Formula; Symmetry; Case; Theory; Remark; Result
NiAs-type IrSn; P63/mmc; (10-10) surface plane, 3.5 Å thick film; DFT-PBEsol; -; "mean nearest-neighbour distance 2.587 Å; slab thickness d between the centres of the outermost atoms 1.754 Å; smallest interatomic separation 2.587 Å"
α-gallium oxide; R-3c; (0001) surface plane, 9.0 Å thick film; DFT-PBEsol; -; "mean nearest-neighbour distance 1.880 Å; slab thickness d between the centres of the outermost atoms 6.846 Å; smallest interatomic separation 1.782 Å"
CrMo3N4; P-6m2; (11-20) surface plane, 5.6 Å thick film; DFT-PBE; doubtful; "mean nearest-neighbour distance 2.023 Å; slab thickness d between the centres of the outermost atoms 4.160 Å; smallest interatomic separation 1.927 Å"
NbS2; P63/mmc; sheet, 2 layers; PBE+D3(BJ); -; "mean nearest-neighbour distance 2.465 Å; thickness excluding van der Waals radii 8.938 Å; mean interlayer distance 5.799 Å"
GaGeSbTe4; R3m; isolated sheet, 1L; rev-vdW-DF2; -; "mean nearest-neighbour distance 2.882 Å; thickness excluding van der Waals radii 10.78 Å; a-axis lattice constant 4.139 Å"
thortveitite-type cadmium pyroarsenate; -; (1 1 0) surface plane, 10.9 Å thick film; DFT-PBEsol; -; "mean nearest-neighbour distance 1.809 Å; slab thickness d between the centres of the outermost atoms 10.03 Å; smallest interatomic separation 1.700 Å"
zabuyelite (Li2CO3); C2/c; (001) surface, 11.5 Å film; DFT-PBE; -; "mean nearest-neighbour distance 1.497 Å; slab thickness d between the centres of the outermost atoms 9.113 Å; smallest interatomic separation 1.287 Å"
L10 iron palladium; -; (1 1 0) surface plane, 7.7 Å thick film; DFT-PBE; -; "mean nearest-neighbour distance 2.599 Å; slab thickness d between the centres of the outermost atoms 5.816 Å; smallest interatomic separation 2.571 Å"